Simulation summary

With B2GP-PLYP-D3(BJ)//ωB97X-D3(BJ), we obtain for dissociative electron capture by gaseous InH2F to give InHF⁻ and atomic hydrogen (remark: not checked against measurements) a thermochemical threshold at 0 K of 0.86 eV.
Calculations on GeBr4 adsorbed on the α-cristobalite SiO2 (101) surface (4.9 single silanols nm⁻²) (undissociated, 0.61 molecules/nm²) with r2SCAN+rVV10 yield an adsorbate net charge from Bader analysis of 0.06 e and a vacuum level shift ΔE_vac due to adsorption of -0.28 eV.
Calculations on an O atom (bonded to 2 Si at 1.63 to 1.64 Å with an angle of 134°; 2.7 Å into the amorphous SiO2 from the SiO2/HfO2 interface nearest the channel's upper face) in a stack of HfO2/N-incorporated SiO2 on (001) silicon with PBEsol ΔSCF on HSE06 geometries (remark: atoms' shifts narrowly missed their lab check; one small model of the interface) yield an O 1s photoelectron peak shift in binding energy, zeroed at the mean line within the amorphous SiO2 film on the channel's upper side of 0.27 eV, an initial-state (IS) core-level shift ΔEIS of O 1s, with the mean binding energy inside the amorphous SiO2 on the channel's top face taken as zero of 0.25 eV and a final-state contribution to the O 1s core-level shift relative to the mean line inside the amorphous SiO2 on the upper face of the channel of 0.02 eV.
With rev-vdW-DF2, we obtain for HCO* on Ru(10-15) a closest C(ads)–Ru(surf) contact of 2.08 Å, a closest H(ads)–Ru(surf) contact of 1.89 Å, a closest O(ads)–Ru(surf) contact of 2.16 Å, a C–H bond length in the adsorbate of 1.20 Å and a C–O bond length in the adsorbate of 1.37 Å.
With r2SCAN ΔSCF, we obtain for an O atom (neighbours Ga at 1.86 Å (which has 5 O), Ga at 1.93 Å (4 O), Ga at 1.99 Å (4 O), Zn at 2.38 Å (5 O); 2.2 Å from the defect) at an O vacancy holding one H (charge +1; as H on metal; the missing O was bonded to 3 Ga; nearest metals Ga at 1.8 Å, Ga at 2.0 Å, Ga at 2.2 Å, Ga at 3.1 Å and Zn at 3.1 Å) in amorphous In-Ga-Zn oxide (In:Ga:Zn = 1:4:1) (remark: not checked against measurements; a learned potential made the glass; without the cell's charged background, about 0.2 eV higher per unit of positive charge) an O 1s core-level shift (CLS) from the mean O binding energy in the pristine film of 1.00 eV.
Calculations on a Zn atom (neighbours O at 1.90, 1.91 and 2.01 Å; nearest metal Ga at 2.84 Å; 1.97 Å from the defect) at an O vacancy (charge +1; the missing O was bonded to 1 Ga and 2 Zn; nearest metals Ga at 1.8 Å, Zn at 2.0 Å, Zn at 2.4 Å, Zn at 3.5 Å and Zn at 3.7 Å) in amorphous In-Ga-Zn oxide (In:Ga:Zn = 1:1:2) with HSE06 on r2SCAN geometries (remark: a learned potential made the glass; this form is never the stable one in HSE06) yield a l = 0 component of the spin population in the atom's PAW augmentation sphere of 0.019 electrons, a p spin population ρp inside the atom's PAW sphere of 0.032 electrons and a d-projected spin population within the atomic PAW sphere of 0.016 electrons.
With hybrid DFT (HSE06), we obtain for Si:HfO2 in the monoclinic P21/c structure at 6.25% cation substitution, the dopants filling consecutive adjacent cation planes normal to the polar phase's c axis (Hf30Si2O64 periodic cell, no epitaxial constraint, relaxed lattice) (remark: not checked against measurements) a pseudocubic short-axis length of 5.103 Å, a bpc (apc ≤ bpc ≤ cpc) of 5.115 Å and a longest pseudocubic axis of 5.340 Å.
With r2SCAN with semicore states, we obtain for an O atom (bonded to 3 In and 1 Zn at 2.04 to 2.33 Å) in amorphous oxide with a metal composition of In:Ga:Zn = 2:1:2 (quenched, defect-free, sample ID 4) (remark: such values missed their lab check; a learned potential made the glass) a ¹⁷O quadrupole coupling constant (C_Q) of 3.49 MHz.
Calculations on C2H2 on clean Si(100)-p(2×2) with buckled dimers (undissociated, 0.85 molecules/nm²) with r2SCAN+rVV10 yield a vacuum level shift ΔE_vac due to adsorption of -0.36 eV.
Calculations on gaseous CCl2I2 (name: dichlorodiiodomethane) with ωB97M-V//ωB97X-D3(BJ) yield a vertical IP of 9.40 eV.
With hybrid DFT (HSE06), we obtain for Ni_B in cubic BN (charge-state-specific ground-state geometry) (remark: not checked against measurements) a minimum eigenvalue of the elastic dipole tensor P(q = +1), electron chemical potential at the VBM (positive for a defect that expands the host) of 14.2 eV, a middle eigenvalue of the elastic dipole tensor, charge state +1, EF at the valence band maximum (positive for lattice expansion) of 23.2 eV and a most positive principal value of the elastic dipole tensor for charge state +1, Fermi level pinned at the VBM (positive for an expansive defect) of 23.2 eV.
Calculations on an isolated neutral Sc–La atom pair (most stable electronic state found within the spin-unrestricted approach) with scalar-relativistic MP2 (remark: unlike r2SCAN's) yield a net number of unpaired electrons at 1.4 Å of 2, a net number of unpaired electrons at 1.8 Å of 0.00 and a net number of unpaired electrons at 2.4 Å of 2.
With r2SCAN+rVV10//rev-vdW-DF2, we obtain for bond cleavage in Mo(NH3)I* yielding Mo(NH2)I* and H* on the Mo/N-terminated (001) facet of β-phase Mo2N (remark: this method puts whole depositions too far uphill; the program warned about an electronic state) a reaction energy with each species adsorbed separately of -0.93 eV.
Calculations on CO adsorbed on Ni(111) with rev-vdW-DF2 yield a closest C(ads)–Ni(surf) contact of 1.94 Å and a C–O bond length in the adsorbate of 1.19 Å.
With ωB97M-V/C-PCM//B3LYP-D4, we obtain for the aqueous reaction H2O2 + Mo(O)2(OH)(OMo(O)2(OH)) → Mo(O)2(OH)2 + Mo(O)2(OH)(OOH) (undissociated molecules at 1 mol/L in pure water, no explicit solvent) (remark: checked against only a few measurements) a ΔG of reaction (25 °C) of 11.2 kJ/mol.
Calculations on SiH3 adsorbed on the bare (111) facet of Ir (coverage 0.98 per nm², reacted: split into SiH (on Ir) and 2 × H (on Ir), 2 Si-H bonds opened) with vdW-DF2 (remark: the same calculation in r2SCAN+rVV10 missed its lab check; other products may be lower) yield an E_ads for reactive adsorption from the gas phase (negative if exothermic) of -3.39 eV.